According to DFT (PBEsol), the (11-20) surface of B3P2As [P3m1] (6.5 Å film) has an electron affinity of 5.11 eV.
At the r2SCAN+rVV10 level, the (100) facet of ordered PdSe0.5S1.5 [P2_1, #4] (17.3 Å film) shows an electron affinity of 4.64 eV.
At the hybrid DFT (HSE06) level, the (001) facet of SrAg2GeS4 [I222, #23] (11.4 Å film) shows an electron affinity of 3.53 eV.
At the DFT (PBEsol) level, the (111) facet of Cs2PoI6 [Fm-3m, #225] (13.5 Å film) shows an electron affinity of 4.23 eV.
At the PBEsol+D3 level, the (10-10) surface of Cs2LaAgI6 [P-3m1] (21.7 Å film) shows an electron affinity of 2.40 eV.
According to DFT (r2SCAN), the (11-20) surface of RbBiF6 [R-3] (15.7 Å film) has an electron affinity of 6.38 eV.
At the vdW-DF3-opt1 level, a thin film exposing the (11-20) face of Rb4BeP2 (about 9 Å thick (on the ordered crystal's own axes), with Sn for the outermost Be) shows an electron affinity of 2.75 eV.
At the HSE06+D3 level, a 2D slab of ordered In0.5Ga0.5Se [Pmma, #51] (2 layers) shows an electron affinity of 4.02 eV.
According to DFT (LDA), the (100) facet of Ba2PbF6 [Immm, #71] (8.6 Å film) has an electron affinity of 0.73 eV.
According to rVV10, a 2D slab of SnPt3S8 [P2/m, #10] (3 layers) has an electron affinity of 5.08 eV.
At the DFT (r2SCAN) level, the (11-20) facet of RbAlPH [P6_3mc, #186] (7.9 Å film) shows an electron affinity of 1.62 eV.
According to r2SCAN+rVV10, the (010) facet of Cs2Cd2SPo2 [C2/m, #12] (7.1 Å film) has an electron affinity of 2.75 eV.
At the r2SCAN+rVV10 level, the (010) surface of Ca2MnO4 [Pbam] (13.9 Å film) shows an electron affinity of 2.84 eV.
At the DFT (PBEsol) level, the (001) facet of K2TeBr4I2 [C2/m, #12] (19.3 Å film) shows an electron affinity of 4.05 eV.
At the N12-SX level, the (11-20) facet of MgCd2Se3 [P-3m1, #164] (7.9 Å film) shows an electron affinity of 4.23 eV.
According to HISS, the (110) surface of Fr2RbLuF6 [Fm-3m] (10.2 Å film) has an electron affinity of 1.56 eV.